First-principles data

r2SCAN meta-GGA gives Al2GaIr2La2 (space group C2/m, No. 12) a near-Fermi-level density of states (DOS, window half-width ≈ 0.4 eV) of 0.565 states/eV per atom, a Hill shear modulus of 42.90 GPa, an E_Hill of 113.1 GPa, an enthalpy of mixing ΔH_mix from the C2/m end members La2Ir2Al3 and La2Ir2Ga3 of 4.647 meV/atom, a Hill-averaged Poisson ratio of 0.319 and a polycrystalline longitudinal sound velocity of 4.247 km/s.
r2SCAN meta-GGA predicts that IrMn4Pt3Sn4 (space group P-43m, No. 215) has a V/N of 19.8 Å^3/atom.